DFT results

Crystal, System, Method, Remark, "Distance from the Ar atom to its nearest neighbour, Mg (charge +3) [Å]"
MgAl2O4 spinel, interstitial Ar atom, HSE06, the guest may have taken a host atom's site; this charge state isn't settled, 2.50